First-principles data

| Crystal | Symmetry | System | Functional | E_f(defect) at E_F = (E_V + E_C)/2 for the most favorable chemical potentials [eV] |
|---|---|---|---|---|
| KCuMgSnS4 | P31 | Ni on Cu's site | the study of a defect (r2SCAN, against HSE06's band edges) | 0.57 |